Computed values

* clean (111) surface of copper, surface Cu atom (bonded to 9 Cu, and to C of the adsorbate; level with the adsorbate-free surface's top heavy atom; one of 5 alike) beside the adsorbed product of the step CCTBA → CO* + C11H10Co2O5* (CCTBA dissociates at its Co-C bond), coverage 1.14 per nm²: r²SCAN on r²SCAN+rVV10 geometries (remark: the product may have lower forms) ground-state QTAIM charge of Cu 0.11 e, Bader charge on core-ionised Cu, counting the hole's positive charge 0.57 e, spread of initial-state Cu 2p3/2 binding-energy shifts over like sites (maximum minus minimum) 0.37 eV